Computed values

compound & symmetry & functional & result & lab value \\
\hline
Zn$_{18}$TaW$_{17}$N$_{36}$ & P-6m2 & r2SCAN & calculated density 11.67 g/cm^3; ΔE vs. competing phases 43 meV/atom; cohesion energy 5.19 eV per atom; DOS at E$_F$ 0.04 per eV per atom & - \\
manganese(III) fluoride (MnF$_3$) & R-3c & r2SCAN & calculated density 3.43 g/cm^3; cohesion energy 4.31 eV per atom; DOS at E$_F$ 0.05 per eV per atom & MnF3 (C2/c): cohesive energy = 4.12 eV per atom (heats of formation); MnF3 (triclinic, distorted rhombohedral, P-1): density = 3.66 g/cm³ (powder, X-ray diffraction) \\
SmVO4 & I41/a & HSE06 & calculated density 5.93 g/cm^3; ΔE vs. competing phases 44 meV/atom & - \\
zinc sulfate (ZnSO$_4$) & F-43m & r2SCAN+rVV10 & calculated density 2.28 g/cm^3; ΔE vs. competing phases 151 meV/atom; cohesion energy 4.13 eV per atom & ZnSO4 (Pnma): cohesive energy = 2389 kJ/mol (enthalpy of atomisation at 298.15 K); ZnSO4 (zinkosite, Pnma): density = 3.883 g/cm³ (298 K) \\